Within WC, Hf2ScCu3Al6 (C2/m) (remark: doubtful: it includes the strain energy of another functional's geometry) is found to have a mixing energy relative to HfCuAl2 and ScCuAl2 in the P4/mmm structure of -3.435 meV/atom.